Computed values

When Nb substituting for Ta (site 2 of 2) in Ta3Mo8 [C2/m] (1 in 9) is calculated with DFT-HSE06, the substitution energy is 0.19 eV.
We ran DFT-PBEsol on Zr substituting for vanadium in hexagonal V<sub>2</sub>CrB<sub>6</sub> [P6/mmm, No. 191] (1/12 substitution) and found that its substitution energy is 0.34 eV.
When P substituting for Zn in monoclinic ZnWO<sub>4</sub> (zinc tungsten oxide) [P2/c, No. 13] (1/8 substitution) is calculated with DFT-r2SCAN, the substitution energy is 2.92 eV.
When Ge substituting for Ga (site 4 of 6) in Ga3P2As [P3m1] (1 in 18) is calculated with DFT (LDA) (remark: doubtful: it includes the strain energy of another functional's geometry), the substitution energy is 1.39 eV.
We ran SevenNet-l3i5 (machine-learned potential) on Tl substituting for Cd in a sheet of CdBr2 (1 in 12) and found that its substitution energy is 0.86 eV.
When S substituting for O in hexagonal La<sub>5</sub>Si<sub>3</sub>O [P6<sub>3</sub>/mcm, No. 193] (1/4 substitution) is calculated with DFT-PBEsol, the substitution energy is 1.91 eV.
We ran DFT-HSE06 on Zn substituting for B in chalcopyrite CuBS<sub>2</sub> (1/10 substitution) (remark: doubtful: it includes the strain energy of another functional's geometry) and found that its substitution energy is 0.43 eV.
When N substituting for O in rhombohedral Y<sub>3</sub>ScO [R-3m, No. 166] (1/7 substitution) is calculated with MACE-MPA-0 (machine-learned potential), the substitution energy is 2.71 eV.
We ran r²SCAN+rVV10 on S substituting for O (3-fold site) in monoclinic CaH<sub>2</sub>PbO<sub>2</sub>Br<sub>2</sub> [Cm, No. 8] (1/8 substitution) and found that its substitution energy is 3.03 eV.
When Sb substituting for Au (next to 9 Au and 3 Sn) in Au5Sn [R32] (1 in 20) is calculated with DFT-HSE06 (remark: doubtful), the substitution energy is 0.63 eV.
We ran r²SCAN+SOC on P substituting for Te in hexagonal Sc<sub>3</sub>As<sub>2</sub>Te [P6<sub>3</sub>/mmc, No. 194] (1/8 substitution) (remark: doubtful: it includes the strain energy of another functional's geometry) and found that its substitution energy is -0.01 eV.
We ran vdW-DF on Ta substituting for Sc in cubic Sc<sub>2</sub>IrAl [Fm-3m, No. 225] (1/16 substitution) (remark: doubtful: it includes the strain energy of another functional's geometry) and found that its substitution energy is 1.12 eV.
We ran DFT-PBEsol on Sc substituting for Hf in orthorhombic Cs<sub>2</sub>Ag<sub>2</sub>HfSe<sub>4</sub> [C222, No. 21] (1/4 substitution) and found that its substitution energy is 0.56 eV.
When Ag substituting for Pt in Mg4IrPtAl2 [P-6m2] (1 in 4) is calculated with DFT-HSE06 (remark: doubtful), the substitution energy is 2.51 eV.
We ran DFT-HSE06 on Al substituting for Pt in TaPt [Pmma] (1 in 16) (remark: doubtful: it includes the strain energy of another functional's geometry) and found that its substitution energy is 0.87 eV.
We ran DFT-HSE06 on Sc incorporated on the Nb sublattice (Sc_Nb) in Ge2NbSb2V [P4mm] (1 out of 4) (remark: doubtful: it includes the strain energy of another functional's geometry) and found that its substitution energy is -0.11 eV.
We ran DFT-r2SCAN on Er substituting for Mo in β-molybdenum digermanide (1/9 substitution) (remark: doubtful) and found that its substitution energy is 0.39 eV.
We ran r²SCAN-L on Zr substituting for Ti in Ti6Rh7Al16 [Fm-3m] (1 in 6) and found that its substitution energy is -0.47 eV.
We ran PET-OMat-S (machine-learned potential) on Hf substituting for Mo (next to 9 Ge) in monoclinic TaMo<sub>3</sub>Ge<sub>7</sub>Si [Pm, No. 6] (1/6 substitution) and found that its substitution energy is -0.48 eV.
When Pb substituting for As (5-fold site) in tetragonal Ca<sub>2</sub>Ni<sub>3</sub>As<sub>4</sub> [P4mm, No. 99] (1/16 substitution) is calculated with MACE-MPA-0 (machine-learned potential), the substitution energy is 1.41 eV.
When Mg substituting for In (next to 4 Ga and 8 In) in In6GaBi [P4/mmm] (1 in 24) is calculated with DFT-HSE06 (remark: doubtful: it includes the strain energy of another functional's geometry), the substitution energy is -0.22 eV.
We ran MACE-MPA-0 (machine-learned potential) on Fe substituting for Co in tetragonal Sc<sub>3</sub>CoPd<sub>2</sub> [P4/mmm, No. 123] (1/4 substitution) and found that its substitution energy is 0.53 eV.
We ran DFT-PBEsol on S substituting for B in orthorhombic MoAlB<sub>4</sub> [Immm, No. 71] (1/16 substitution) (remark: doubtful: this method may have relaxed the cell to another structure than the given one) and found that its substitution energy is 3.62 eV.
When an oxygen-for-nitrogen substitution (next to 1 C) in manganese(II) dicyanamide [P4$_{2}$/mnm] (substitution level 1/24) is calculated with DFT-PBEsol (remark: not the ground state; doubtful: the cell isn't fully relaxed), the substitution energy is -1.11 eV.